{"compound": "TiNb3Sn2C2", "space_group": "P3m1", "system": "interstitial Pd", "method": "r2SCAN", "Eb of one added Pd atom [eV]": -2.47, "effective volume of one added palladium atom [Å^3]": 20.3, "difference in total cell magnetic moment (with minus without one interstitial Pd atom) [Bohr magnetons]": 0.00}